The band of the bend of GeH bonded to Ge and two Si (2 modes per cell) at the reacting site before the step GeH3* → GeH* + H2(g) (at two bonded surface atoms (Ge-GeH3 and Ge-H)) on otherwise hydrogen-covered silicon (110) face (1.3 nm² cell) was studied in rev-vdW-DF2, where its intensity-weighted centroid of the harmonic frequencies equals 557 cm-1.
The band of the C-C stretch of CH bonded to two C (mixed with the skeletal bend at CH bonded to two C; bend of CH bonded to two C; the 4th highest in wavenumber of 4 such; one mode per cell) at the reacting site after the step O-H* + SiPh(OMe)3 → O-SiPh(OMe)2* + MeOH on amorphous SiO2 with a surface OH density of 4.1 nm⁻² (1.5 nm² cell) was studied in r²SCAN+rVV10 (remark: such values missed their lab check in r2SCAN+rVV10; one small patch, and a learned potential made the glass; the product may have lower forms), where its ω_harm equals 1052 cm-1 and its harmonic wavenumber after deuteration (H → D) equals 856 cm-1.